Simulation summary

PBEsol gives Be substituting for Si in Co2AlSi2 (space group P-3m1) (8.33% Be) a density of states within about 0.4 eV of the Fermi energy of 0.431 states/eV per atom.

PBEsol predicts that a neutral vacancy on the Co sublattice (V$_{Co}$) (next to 8 Co, 2 Fe and 2 Mn) in NiCo$_{8}$Fe$_{2}$Mn (space group Cmm2, orthorhombic) (supercell size: 36 atoms) (remark: doubtful) has a density of states within about 0.4 eV of the Fermi energy of 1.355 states/eV per atom, a spin polarization near the Fermi level of -24.59 %, a total magnetization of the cell of 49.98 μ_B and a highest spin magnetic moment among all atomic sites of 2.546 μ_B.

PBEsol predicts that O substituting for N in MgTaN2 (space group I41/amd) (1 in 16) has a density of states within about 0.4 eV of the Fermi energy of 0.187 states/eV per atom.

rVV10 gives a substitutional Sb impurity at the Te site (Sb$_{Te}$) (site 3 of 3) in V$_{2}$Mo$_{2}$S$_{5}$Te$_{3}$ (space group Cm, monoclinic) (1/6 substitution) a density of states within about 0.4 eV of the Fermi energy of 0.566 states/eV per atom.

PBEsol gives a substitutional Cd impurity at the In site (Cd$_{In}$) in In$_{2}$Rh$_{3}$Mg (space group P4/mmm, tetragonal) (1/8 substitution) a density of states within about 0.4 eV of the Fermi energy of 0.330 states/eV per atom.

HSE06 predicts that a neutral Y-on-Au antisite (Y$_{Au}$) in AuRh$_{3}$Y$_{2}$ (space group R-3m, rhombohedral) (supercell size: 24 atoms) has a density of states within about 0.4 eV of the Fermi energy of 0.565 states/eV per atom.

PBEsol gives a substitutional Li impurity at the Ni site (Li$_{Ni}$) in ZnNiRuHf (space group Pmmm, orthorhombic) (1/8 substitution) a density of states within about 0.4 eV of the Fermi energy of 0.334 states/eV per atom.

r²SCAN gives a neutral vacancy on the Cu sublattice (V$_{Cu}$) in CuGe (space group P6$_{3}$/mmc, hexagonal) (supercell size: 32 atoms) a density of states within about 0.4 eV of the Fermi energy of 0.312 states/eV per atom.